DFT results

formula & case & functional & nearest-neighbour distance dNN of Sr (neighbour: S), charge 0 [Å] & strontium displacement from the lattice site in the 0 charge state [Å] & nearest-neighbour distance dNN of Sr (neighbour: S), charge -1 [Å] & strontium displacement from the lattice site in the -1 charge state [Å] \\
\hline
2H-WS₂ & strontium-for-tungsten substitution (Sr_W) & DD-RSH-CAM & 2.62 & 0.27 & 2.65 & 0.02 \\